First-principles data

r²SCAN gives a dilute Cr solute in Ti2Ge3Si (C2221) a Cr solution enthalpy of 0.42 eV, a dissolution energy of chromium at saturation of 0.76 eV and a volume change per Cr solute atom of -3.2 Å³. r²SCAN gives the dilute limit of Cr doping in orthorhombic PdGe a Cr solution enthalpy of 0.24 eV, a dissolution energy of chromium at saturation of 0.26 eV and a volume change per Cr solute atom of -0.9 Å³. r²SCAN predicts that the dilute limit of Cr doping in CsCl-type YRh has a Cr solution enthalpy of 0.80 eV, a dissolution energy of chromium at saturation of 0.80 eV, a volume change per Cr solute atom of 5.6 Å³ and a solute–vacancy binding energy of chromium of -0.28 eV. r²SCAN gives a dilute Cr solute in Zr3N2 (R-3c) a Cr solution enthalpy of 2.21 eV, a dissolution energy of chromium at saturation of 2.21 eV and a volume change per Cr solute atom of -6.1 Å³. GGA-PBEsol predicts that the dilute limit of Cr doping in Ge3 Sn1 (P$\bar{4}$m2, No. 115) has a Cr solution enthalpy of 1.99 eV, a dissolution energy of chromium at saturation of 2.21 eV and a volume change per Cr solute atom of -3.7 Å³. r²SCAN gives the dilute limit of Cr doping in cementite-type Co$_{3}$C a Cr solution enthalpy of -0.29 eV, a dissolution energy of chromium at saturation of -0.28 eV and a volume change per Cr solute atom of 2.2 Å³.